Computed values

We ran HISS on rock-salt CdS in Fm-3m (+1% biaxial strain in the (110) plane) and found that its theoretical band gap E_g is 1.60 eV. Experiment gives unstrained CdS (P63mc) a band gap of 2.4 eV (295 K).